First-principles data

| Formula | System | Theory | Remark | Result |
|---|---|---|---|---|
| pristine Ru(0001) | surface Ru atom (bonded to 9 Ru, and to C and Si of the adsorbate; 0.2 Å above the adsorbate-free surface's top heavy atom) beside reacted SiMe3(NHSiMe3) (split into C5H16NSi2 (on Ru) and CH3 (on Ru)), θ = 0.99 nm⁻² | RPBE ΔSCF on r2SCAN+rVV10 geometries | its lab check passed, but had no case like this; other products may be lower | Ru 3d5/2 binding energy (referenced to the Fermi level, calibrated to one measured line) 279.77 eV; Ru 3d5/2 chemical shift referenced to the substrate's own Ru 3d5/2 line -0.23 eV |
| bare RuAl(110) | surface Ru atom (bonded to H, 6 Al and 4 Ru; level with the adsorbate-free surface's top heavy atom) beside intact adsorbed SiMe3(NMe2), coverage 1.00 per nm² | PBEsol ΔSCF on r2SCAN+rVV10 geometries | its lab check passed, but had no case like this; its calibration, in a metal, may not carry over | Ru 3d5/2 binding energy (referenced to the Fermi level, calibrated to one measured line) 278.63 eV |